{"compound": "LaAs2", "space_group": "P21/c", "method": "GGA-PBEsol", "net magnetic moment μ [μB per atom]": 0.0}
{"compound": "intermetallic Mn2TaGa", "space_group": "No. 225", "method": "r²SCAN", "net magnetic moment μ [μB per atom]": 1.3}